* BaPb3Te4 (Cmmm): r2SCAN meta-GGA lowest zone-centre optic mode frequency (negative when imaginary) -35.18 1/cm, relative permittivity ε_r (electronic contribution, averaged over directions) 14.34, n_∞ (orientational average) 3.787
* monoclinic Ca6Se3O2 (C2/m, monoclinic), +1% biaxial strain in the (001) plane: GGA-PBEsol lowest zone-centre optic mode frequency (negative when imaginary) 51.60 1/cm
* A15 V3Pb: HSE06 hybrid DFT lowest zone-centre optic mode frequency (negative when imaginary) 64.01 1/cm
* orthorhombic RbLiCl2 (Cmcm, orthorhombic): r2SCAN+D3(BJ) lowest zone-centre optic mode frequency (negative when imaginary) 30.95 1/cm, relative permittivity ε_r (electronic contribution, averaged over directions) 2.415, n_∞ (orientational average) 1.554
* tetragonal Sr2MnSnO6 (I4/m, tetragonal): HSE06 hybrid DFT lowest zone-centre optic mode frequency (negative when imaginary) 16.16 1/cm
* trigonal AlAsSiSe (P3m1, trigonal), -1% uniaxial strain along [11-20]: r2SCAN+D3(BJ) lowest zone-centre optic mode frequency (negative when imaginary) 69.20 1/cm
* tetragonal NbCo3Al2 (P4/mmm, tetragonal), at 10 GPa: r2SCAN meta-GGA lowest zone-centre optic mode frequency (negative when imaginary) 148.4 1/cm
* TaZnBi (I4/mmm): r2SCAN meta-GGA lowest zone-centre optic mode frequency (negative when imaginary) 70.54 1/cm
* orthorhombic Rb2TlI3 (Immm, orthorhombic): HISS+SOC lowest zone-centre optic mode frequency (negative when imaginary) 14.02 1/cm
* tetragonal TaGeP (P4/nmm, tetragonal): r2SCAN meta-GGA lowest zone-centre optic mode frequency (negative when imaginary) 89.05 1/cm
* tetragonal Cs4BaSr3Bi4 (I-42m, tetragonal), -0.8% biaxial strain in the (001) plane: GGA-PBEsol lowest zone-centre optic mode frequency (negative when imaginary) 26.25 1/cm
* TiPt2Al (Fm-3m): optB88-vdW lowest zone-centre optic mode frequency (negative when imaginary) -45.60 1/cm
* B11 TiAg, +1.6% uniaxial strain along [110]: GGA-PBEsol lowest zone-centre optic mode frequency (negative when imaginary) 94.84 1/cm
* tetragonal W2IrRu (I4/mmm, tetragonal): HSE12s lowest zone-centre optic mode frequency (negative when imaginary) 130.8 1/cm
* rhombohedral CuMn2SnO6 (R3, rhombohedral): GGA-PBEsol lowest zone-centre optic mode frequency (negative when imaginary) 61.24 1/cm
* V2AlZn5 (C222): HSE06 hybrid DFT lowest zone-centre optic mode frequency (negative when imaginary) 73.52 1/cm
* hexagonal B2Cl3I3 (P-6, hexagonal): r2SCAN+D3(BJ) lowest zone-centre optic mode frequency (negative when imaginary) 30.17 1/cm
* tetragonal BiSbOS2 (P4/nmm, tetragonal): DFT-LDA lowest zone-centre optic mode frequency (negative when imaginary) -114.6 1/cm
* tetragonal ZrGaSi2 (I4/mmm, tetragonal): r2SCAN meta-GGA lowest zone-centre optic mode frequency (negative when imaginary) 75.03 1/cm
* trigonal Zn6S2Se3Te (P3m1, trigonal): r2SCAN meta-GGA lowest zone-centre optic mode frequency (negative when imaginary) 31.73 1/cm, κ_l,avg (300 K) 10.64 W/m-K, in-plane (⊥ c) lattice thermal conductivity at 300 K 11.86 W/m-K, average lattice thermal conductivity of the isotopically pure crystal at 300 K 11.10 W/m-K
* Al4NPAs2 (Amm2): PET-MAD-S 1.6 (machine-learned potential) lowest zone-centre optic mode frequency (negative when imaginary) 91.72 1/cm
* rhombohedral LaCu2Si (R-3m, rhombohedral), on the lattice of LaNi2Si: GGA-PBEsol lowest zone-centre optic mode frequency (negative when imaginary) 124.2 1/cm
* tetragonal V4CrFe (P4/mmm, tetragonal), -1% biaxial strain in the (001) plane: r2SCAN meta-GGA lowest zone-centre optic mode frequency (negative when imaginary) 120.1 1/cm
* SrZrRhAl (F-43m): GGA-PBEsol lowest zone-centre optic mode frequency (negative when imaginary) 124.2 1/cm
* orthorhombic Ba2Au4ZnGaIn2 (C222, orthorhombic): GGA-PBEsol lowest zone-centre optic mode frequency (negative when imaginary) 21.60 1/cm
* trigonal NaLiTa2S4 (P-3m1, trigonal), -1.5% biaxial strain in the (0001) plane, other dimensions held: PET-OMAD-S (machine-learned potential) lowest zone-centre optic mode frequency (negative when imaginary) 45.71 1/cm
* tetragonal SnSe2 (I4/mcm, tetragonal): optB88-vdW lowest zone-centre optic mode frequency (negative when imaginary) -47.49 1/cm
* tetragonal Zn2SnGeN4 (I-4, tetragonal), +0.5% uniaxial strain along [001]: GGA-PBEsol lowest zone-centre optic mode frequency (negative when imaginary) 149.7 1/cm, κ_l,avg (300 K) 44.10 W/m-K, in-plane (⊥ c) lattice thermal conductivity at 300 K 42.97 W/m-K, c-axis lattice thermal conductivity at 300 K 46.35 W/m-K, average lattice thermal conductivity of the isotopically pure crystal at 300 K 48.01 W/m-K
* rhombohedral MgHg4Se2Te3 (R3m, rhombohedral), on the lattice of CdHg4Se2Te3: r2SCAN meta-GGA lowest zone-centre optic mode frequency (negative when imaginary) 15.54 1/cm
* Ga2AlBAs4 (P-42m): GFN1-xTB (tight binding) lowest zone-centre optic mode frequency (negative when imaginary) 56.04 1/cm
* cubic TiMnRhGe (F-43m, cubic), on the lattice of TiMnRhSn: DFT-LDA (remark: doubtful) lowest zone-centre optic mode frequency (negative when imaginary) 168.5 1/cm
* orthorhombic Pb3CdTe4 (Pmmm, orthorhombic), -1% biaxial strain in the (001) plane: GFN1-xTB (tight binding) lowest zone-centre optic mode frequency (negative when imaginary) 22.34 1/cm